Simulation summary

Within harmonic transition-state theory on optB88-vdW//rev-vdW-DF2, the dissociation of adsorbed SiH$_{3}$Cl into adsorbed SiH$_{3}$ and adsorbed Cl on the Si-terminated (011) surface of PtSi (b < a < c setting) precovered with 17.7 Pt per nm² (1.58 nm² cell) (remark: the same calculation in rev-vdW-DF2 missed its lab check on clean surfaces' barriers; an adsorbed state may be short-lived; it may split as it lands; the path may rise further; only an estimate, as no saddle converged; further bonds break past the saddle) is found to have a log10 of the forward rate constant in s⁻¹ (200 °C) of 12.0, a log10 of the forward rate constant in s⁻¹ (300 °C) of 12.0 and a log10 of the forward rate constant in s⁻¹ (400 °C) of 12.0.

Within LAK on r2SCAN geometries, an O atom (bonded to 3 Ga; 2.91 Å from the defect) at an O vacancy holding one H (charge -1; as H on metal; the missing O was bonded to 1 In and 2 Ga; nearest metals Ga at 1.3 Å, Ga at 1.8 Å, In at 2.4 Å, Ga at 3.1 Å and Ga at 3.6 Å) in amorphous In-Ga oxide (In:Ga = 1:5) (remark: such values missed their lab check; a learned potential made the glass; the structure isn't a minimum in HSE06; it may ionize in a larger cell; metals trap two of the electrons, and in HSE06 such forms are almost never as stable as charge +1) is found to have a quadrupole coupling C_Q of ¹⁷O of 5.37 MHz.